First-principles data

Q: What does DD-PBE0 on HSE06 geometries give for an aluminum–zinc defect pair (Al_Ga–Zn_Ga) in alpha-gallium nitride (charge 0, spin 1/2, about C1 symmetry, nucleus: Zn with 4 N at 1.98 to 2.24 Å, part of the defect, 2.24 Å from the atom with the most spin)?
A: The quadrupole coupling eQVzz/h of ⁶⁷Zn is 48.0 MHz and the net spin on the atom (in its Voronoi cell) is 0.036 electrons.

Task: estimate the DD-PBE0 on HSE06 geometries result for Zn on Ga's site next to a vacancy of O in β-Ga2O3 (C2/m) (charge 0, spin 1/2, on the O site with 3 Ga at a mean 1.91 Å and the Ga site with 6 O at a mean 2.00 Å, about C1 symmetry, nucleus: Zn with 5 O at 1.96 to 2.16 Å, part of the defect, 3.38 Å from the atom with the most spin) (remark: this charge is never the stable one).
Answer: quadrupole coupling eQVzz/h of ⁶⁷Zn 28.4 MHz and net spin on the atom (in its Voronoi cell) 0.065 electrons

Q: What does DD-PBE0 on HSE06 geometries give for a palladium atom occupying a zinc lattice site (Pd_Zn) in wurtzite zinc oxide (#186) (charge +1, spin 3/2, about C3v symmetry, nucleus: Zn with 4 O at 1.96 to 2.01 Å, 3.29 Å from the atom with the most spin, mean of 3 alike)?
A: The quadrupole coupling eQVzz/h of ⁶⁷Zn is 9.47 MHz and the net spin on the atom (in its Voronoi cell) is 0.003 electrons.

Q: What does PBEsol on HSE06 geometries give for a zinc substitutional (Zn_C) in cubic carbon (C) (#227) (charge -1, spin 1/2, about C3v symmetry, nucleus: Zn with 4 C at 1.78 to 1.85 Å, part of the defect, 1.85 Å from the atom with the most spin) (remark: a mean over unlike nuclei or directions)?
A: The quadrupole coupling eQVzz/h of ⁶⁷Zn is 79.7 MHz and the net spin on the atom (in its Voronoi cell) is 0.141 electrons.

Task: estimate the DD-PBE0 on HSE06 geometries result for a tantalum–zinc defect pair (Ta_Sn–Zn_Sn) in rutile tin dioxide (#136) (charge +1, spin 1, about C1 symmetry, nucleus: Zn with 4 O at 1.94 to 2.22 Å, part of the defect, 2.31 Å from the atom with the most spin).
Answer: quadrupole coupling eQVzz/h of ⁶⁷Zn 22.8 MHz and net spin on the atom (in its Voronoi cell) -0.003 electrons

Q: What does PBEsol on HSE06 geometries give for a zinc atom occupying a germanium lattice site (Zn_Ge) in rutile germanium dioxide (#136) (charge +1, spin 3/2, about C2h symmetry, nucleus: Zn with 6 O at 1.95 to 2.06 Å, part of the defect, 2.06 Å from the atom with the most spin) (remark: another electronic state than HSE06's; not a gapped ground state in this method)?
A: The quadrupole coupling eQVzz/h of ⁶⁷Zn is 22.9 MHz and the net spin on the atom (in its Voronoi cell) is 0.197 electrons.

Q: What does HSE give for a zinc–vacancy defect pair (Zn_Ga–V_P) in zincblende gallium phosphide (#216) (charge +1, spin 1/2, about C3v symmetry, nucleus: Zn with 3 P at 2.30 Å, part of the defect, 4.32 Å from the atom with the most spin) (remark: this charge is never the stable one)?
A: The quadrupole coupling eQVzz/h of ⁶⁷Zn is 59.7 MHz, the field-gradient asymmetry η is 0.00, the net spin on the atom (in its Voronoi cell) is 0.051 electrons, the net s spin on the atom (in its PAW sphere) is 0.001 electrons and the net p spin on the atom (in its PAW sphere) is 0.006 electrons.